DFT results

compound & functional & remark & result \\
\hline
In$_{0.1875}$Al$_{0.8125}$As$_{0.5625}$Sb$_{0.4375}$/Al$_{0.0625}$Ga$_{0.9375}$As$_{0.75}$Sb$_{0.25}$, (001) orientation, at the in-plane lattice constant of InP & HSE06 + spin-orbit coupling & - & conduction band offset E$_{c}$(Al$_{0.0625}$Ga$_{0.9375}$As$_{0.75}$Sb$_{0.25}$) − E$_{c}$(In$_{0.1875}$Al$_{0.8125}$As$_{0.5625}$Sb$_{0.4375}$) -0.594 eV; valence band offset E$_{v}$(In$_{0.1875}$Al$_{0.8125}$As$_{0.5625}$Sb$_{0.4375}$) − E$_{v}$(Al$_{0.0625}$Ga$_{0.9375}$As$_{0.75}$Sb$_{0.25}$) -0.267 eV; computed band gap of In$_{0.1875}$Al$_{0.8125}$As$_{0.5625}$Sb$_{0.4375}$ 1.549 eV; computed band gap of Al$_{0.0625}$Ga$_{0.9375}$As$_{0.75}$Sb$_{0.25}$ 0.688 eV \\
β-Ga2O3/β-Al0.25Ga1.75O3 on β-Al0.25Ga1.75O3(−201) & a dielectric-dependent hybrid + spin-orbit coupling & - & conduction band offset E$_{c}$(β-Al$_{0.25}$Ga$_{1.75}$O$_{3}$) − E$_{c}$(β-Ga$_{2}$O$_{3}$) 0.192 eV; computed band gap of β-Ga$_{2}$O$_{3}$ 5.118 eV; computed band gap of β-Al$_{0.25}$Ga$_{1.75}$O$_{3}$ 5.306 eV \\
In$_{0.375}$Al$_{0.25}$Ga$_{0.375}$Sb/Al$_{0.25}$Ga$_{0.75}$As$_{0.125}$Sb$_{0.875}$, (001) orientation, at the in-plane lattice constant of InAs$_{0.875}$Sb$_{0.125}$ & HSE06 + spin-orbit coupling & - & conduction band offset E$_{c}$(Al$_{0.25}$Ga$_{0.75}$As$_{0.125}$Sb$_{0.875}$) − E$_{c}$(In$_{0.375}$Al$_{0.25}$Ga$_{0.375}$Sb) -0.071 eV; valence band offset E$_{v}$(In$_{0.375}$Al$_{0.25}$Ga$_{0.375}$Sb) − E$_{v}$(Al$_{0.25}$Ga$_{0.75}$As$_{0.125}$Sb$_{0.875}$) 0.114 eV; computed band gap of In$_{0.375}$Al$_{0.25}$Ga$_{0.375}$Sb 0.686 eV; computed band gap of Al$_{0.25}$Ga$_{0.75}$As$_{0.125}$Sb$_{0.875}$ 0.728 eV \\
ZnS$_{0.1875}$Se$_{0.8125}$/MgS, (001) orientation, at the in-plane lattice constant of GaAs & HSE06 + spin-orbit coupling & - & conduction band offset E$_{c}$(MgS) − E$_{c}$(ZnS$_{0.1875}$Se$_{0.8125}$) 0.563 eV; valence band offset E$_{v}$(ZnS$_{0.1875}$Se$_{0.8125}$) − E$_{v}$(MgS) 1.573 eV; computed band gap of ZnS$_{0.1875}$Se$_{0.8125}$ 2.399 eV; computed band gap of MgS 4.534 eV \\
LaAl$_{0.5}$Sc$_{0.5}$O$_{3}$/SrZr$_{0.5}$Sn$_{0.5}$O$_{3}$, (001) orientation, at the in-plane lattice constant of GdScO$_{3}$ & a dielectric-dependent hybrid + spin-orbit coupling & this method failed a lab check: barrier for electrons & conduction band offset E$_{c}$(SrZr$_{0.5}$Sn$_{0.5}$O$_{3}$) − E$_{c}$(LaAl$_{0.5}$Sc$_{0.5}$O$_{3}$) -0.089 eV \\
In$_{0.125}$Al$_{0.75}$Ga$_{0.125}$Sb/Al$_{0.625}$Ga$_{0.375}$As$_{0.0625}$Sb$_{0.9375}$, (001) orientation, at the in-plane lattice constant of Al$_{0.5625}$Ga$_{0.4375}$Sb & HSE06 + spin-orbit coupling & - & conduction band offset E$_{c}$(Al$_{0.625}$Ga$_{0.375}$As$_{0.0625}$Sb$_{0.9375}$) − E$_{c}$(In$_{0.125}$Al$_{0.75}$Ga$_{0.125}$Sb) -0.032 eV; valence band offset E$_{v}$(In$_{0.125}$Al$_{0.75}$Ga$_{0.125}$Sb) − E$_{v}$(Al$_{0.625}$Ga$_{0.375}$As$_{0.0625}$Sb$_{0.9375}$) 0.000 eV; computed band gap of In$_{0.125}$Al$_{0.75}$Ga$_{0.125}$Sb 1.337 eV; computed band gap of Al$_{0.625}$Ga$_{0.375}$As$_{0.0625}$Sb$_{0.9375}$ 1.305 eV \\
GaP/GaAs on AlAs0.5P0.5(001) & HSE06 + spin-orbit coupling & - & conduction band offset E$_{c}$(GaAs) − E$_{c}$(GaP) 0.000 eV; valence band offset E$_{v}$(GaP) − E$_{v}$(GaAs) -0.459 eV; computed band gap of GaP 1.849 eV; computed band gap of GaAs 1.390 eV \\
Al$_{0.0625}$Ga$_{0.9375}$As/In$_{0.625}$Al$_{0.375}$P, (110) orientation, at the in-plane lattice constant of GaAs & HSE06 + spin-orbit coupling & - & conduction band offset E$_{c}$(In$_{0.625}$Al$_{0.375}$P) − E$_{c}$(Al$_{0.0625}$Ga$_{0.9375}$As) 0.140 eV; valence band offset E$_{v}$(Al$_{0.0625}$Ga$_{0.9375}$As) − E$_{v}$(In$_{0.625}$Al$_{0.375}$P) 0.561 eV; computed band gap of Al$_{0.0625}$Ga$_{0.9375}$As 1.377 eV; computed band gap of In$_{0.625}$Al$_{0.375}$P 2.078 eV \\
Zn$_{0.875}$Mg$_{0.125}$S$_{0.3125}$Te$_{0.6875}$/In$_{0.375}$Ga$_{0.625}$As$_{0.875}$Sb$_{0.125}$, (110) orientation, at the in-plane lattice constant of InP & HSE06 + spin-orbit coupling & this method failed a lab check: barrier for electrons & conduction band offset E$_{c}$(In$_{0.375}$Ga$_{0.625}$As$_{0.875}$Sb$_{0.125}$) − E$_{c}$(Zn$_{0.875}$Mg$_{0.125}$S$_{0.3125}$Te$_{0.6875}$) -0.785 eV \\
CaZr$_{0.5}$Hf$_{0.5}$O$_{3}$/BaTi$_{0.25}$Ge$_{0.75}$O$_{3}$, (001) orientation, at the in-plane lattice constant of CaZr$_{0.5}$Hf$_{0.5}$O$_{3}$ & a dielectric-dependent hybrid + spin-orbit coupling & this method failed a lab check: barrier for electrons & conduction band offset E$_{c}$(BaTi$_{0.25}$Ge$_{0.75}$O$_{3}$) − E$_{c}$(CaZr$_{0.5}$Hf$_{0.5}$O$_{3}$) -2.795 eV \\
SrSnO3/LaScO3 on K0.5Na0.5Ta0.25Nb0.75O3(001) & a dielectric-dependent hybrid + spin-orbit coupling & this method failed a lab check: barrier for electrons & conduction band offset E$_{c}$(LaScO$_{3}$) − E$_{c}$(SrSnO$_{3}$) 2.474 eV \\
Al$_{0.4375}$Ga$_{0.5625}$As/AlAs, (001) orientation, at the in-plane lattice constant of Al$_{0.75}$Ga$_{0.25}$As & HSE06 + spin-orbit coupling & - & conduction band offset E$_{c}$(AlAs) − E$_{c}$(Al$_{0.4375}$Ga$_{0.5625}$As) -0.249 eV; valence band offset E$_{v}$(Al$_{0.4375}$Ga$_{0.5625}$As) − E$_{v}$(AlAs) 0.340 eV; computed band gap of Al$_{0.4375}$Ga$_{0.5625}$As 1.897 eV; computed band gap of AlAs 1.988 eV \\